Er3CuGa2Al3 in P-62m by r²SCAN -> energy of formation -0.7 eV per atom
MnAl5 in R-3c by r²SCAN -> energy of formation -0.1 eV per atom
Cr15Ta16TeO88 in R3m by r²SCAN+rVV10 -> energy of formation -2.3 eV per atom
Mg2HgCdS4 in Pmn21 by r²SCAN+rVV10 -> energy of formation -1.1 eV per atom
Pt3Sb in I4/mmm by r²SCAN -> energy of formation -0.1 eV per atom
La2IrO6 in P212121 by r²SCAN -> energy of formation -2.5 eV per atom
Nb2Te2Se in P21/m by r²SCAN+rVV10 -> energy of formation -0.7 eV per atom
Dy6C3S2 in C2/m by r²SCAN -> energy of formation -1.3 eV per atom
YU2O7 in R-3m by r²SCAN -> energy of formation -3.5 eV per atom
Na2CdCl4 in Pbam by r²SCAN -> energy of formation -1.8 eV per atom
Si2Te in Pmmn by r²SCAN -> energy of formation 0.1 eV per atom
CuCdAlS3 in C222 by HSE -> energy of formation -0.9 eV per atom
ordered ZnPbSb0.5P1.5 in C2 by r²SCAN+rVV10 -> energy of formation 0.0 eV per atom
MgMn9Co8Al18 in C2/m by r²SCAN -> energy of formation -0.3 eV per atom
Heusler Co2NbAl in Fm-3m by r²SCAN+rVV10 -> energy of formation -0.5 eV per atom
ordered Ge0.5Si0.5O2 in P3121 by HSE -> energy of formation -2.3 eV per atom
SmAgO2 in R-3m by HSE -> energy of formation -2.3 eV per atom
Pm2TlTe in Cmcm by r²SCAN+rVV10 -> energy of formation -1.1 eV per atom
CaPbSnO3 in Pnma, without spin polarization by r²SCAN -> energy of formation -1.9 eV per atom
CdIn4As4Se in R3m by HSE06+D3 -> energy of formation -0.4 eV per atom
Y4BSe3 in Cmmm by r²SCAN -> energy of formation -1.7 eV per atom
Sm2Ta3O8S2 in Pnnm by r²SCAN -> energy of formation -3.1 eV per atom
RbTlZrSe3 in P21/m by r²SCAN+rVV10 -> energy of formation -1.3 eV per atom
tin(IV) sulfite in Pa-3, without spin polarization by r²SCAN -> energy of formation -1.3 eV per atom
cesium arsenic bromide in P-3m1 by r²SCAN+rVV10 -> energy of formation -1.2 eV per atom
ordered MoSe0.5S1.5 in P63/mmc by r²SCAN+rVV10 -> energy of formation -0.9 eV per atom
La3Sn in Pm-3m by r²SCAN -> energy of formation -0.6 eV per atom
Er4Pd3Cu in Im-3m by r²SCAN -> energy of formation -0.8 eV per atom
Cd3BeTe4 in I-42m by r²SCAN -> energy of formation -0.5 eV per atom
FePd6Au in Fm-3m by r²SCAN -> energy of formation -0.1 eV per atom
Ag16BiMg7O32 in I-4 by GGA-PBEsol -> energy of formation -0.8 eV per atom
ScHf5N5 in C2/m by r²SCAN -> energy of formation -1.8 eV per atom